Calculated properties

[HSE06@PBE] HfSe4Zr in C2/m, freestanding sheet, 1 ML: E_vac − E_VBM = 6.02 eV
[DFT (PBEsol)] Heusler TiAlRu2 in Fm-3m, Mn substituting for Ru, 1 in 16: total spin moment ms of the cell = 3.301 μB, maximum site-projected spin moment = 2.744 μB
[WC] CdMg2O4Zn in Cm, (0 1 0) facet, 5.1-Å-thick slab (remark: doubtful: it includes the strain energy of another functional's geometry): surface energy σ = 1.27 J m⁻²
[DFT (PBEsol)] indium phosphide, (110)-oriented film, roughly 8 Å in thickness, outermost P sites occupied by As: E_vac − E_VBM = 4.94 eV
[DFT (PBE)] PtSi2Ti in Pmn21, (1 0 0) facet, 4.0-Å-thick slab: work function φ = 4.57 eV
[r2SCAN+rVV10] CaFCl in P63/mmc, (11-20) surface, 9.8 Å film: CBM depth below vacuum = 1.09 eV
[MACE-MPA-0 (machine-learned potential)] CoPtSi4 in P4/mmm, (1 0 1) facet, 6.4-Å-thick slab: surface energy σ = 1.16 J m⁻²
[DFT (PBEsol)] NiW2 in I4/mmm, (1 1 0) facet, 9.0-Å-thick slab: average nearest-neighbor distance ⟨dNN⟩ = 2.577 Å, separation of the film's two opposite outermost atomic planes = 6.710 Å, separation of the closest pair of atoms = 2.559 Å